DFT results

MACE-MPA-0 (machine-learned potential) run on rhombohedral Y8As3Te4S [R-3m], neutral vacancy on the yttrium sublattice (V_{Y}) (next to 2 As, 1 S and 3 Te), 32-atom cell, chemical potentials of the pure elements finished: defect formation energy = 1.84 eV
HISS run on tetragonal Mn-Fe compound MnFe7(100) slab [I4/mmm], 3.9 Å slab (remark: doubtful) finished: work function = 4.39 eV
HSE06 run on Ga3AlNAs3 [Pmm2], Ti substituting for Ga (site 3 of 3), 1 in 12 finished: substitution energy = -1.94 eV
r2SCAN run on Ti3VMn4 [P4/mmm], neutral V-on-Ti antisite (site 1 of 2), 32-atom cell, from the pure elements finished: defect formation energy = -0.28 eV
r2SCAN run on tetragonal Fe-Pt-Al compound Fe2PtAl3 [P4/mmm], neutral vacancy on the aluminum sublattice (V_{Al}) (14-fold site), 24-atom cell, chemical potentials of the pure elements (remark: doubtful) finished: defect formation energy = 2.97 eV
r2SCAN-L run on rhombohedral titanium palladium nitride (Ti2PdN) [R-3m] finished: density of states within about 0.2 eV of the Fermi level = 0.597 states/eV per atom, mean Fermi velocity = 3.160 10⁵ m/s
HSE06 run on orthorhombic Zn2Cd3Se2Te3(100) slab [Imm2], 4.3 Å slab finished: ionization energy = 5.75 eV
PBEsol run on cubic tin fluoride (SnF3) [Fm-3m], aluminum-on-tin substitution (Al_{Sn}) (site 2 of 2), substitution level 1/8 (remark: doubtful) finished: net spin moment of the cell = 0.111 μB, largest spin moment on one atom = 0.021 μB
HSE12s run on monoclinic scandium hafnium nitride (ScHf4N5) [C2/m], oxygen-on-nitrogen substitution (O_{N}) (site 1 of 3), substitution level 1/15 finished: density of states within about 0.4 eV of the Fermi level = 0.251 states/eV per atom
PET-OMat-S (machine-learned potential) run on orthorhombic Nb-Mo-Ru compound Nb3MoRu [Cmcm] finished: lowest optical phonon at the zone centre (negative if imaginary) = 109.2 cm⁻¹
PET-OMat-S (machine-learned potential) run on orthorhombic Sc-Pt-Cu compound Sc6PtCu5 [Cmmm] finished: energy of formation = -0.45 eV/atom
r2SCAN run on orthorhombic Ca-Au-Ga compound CaAuGa [Imm2] finished: density of states within about 0.2 eV of the Fermi level = 0.459 states/eV per atom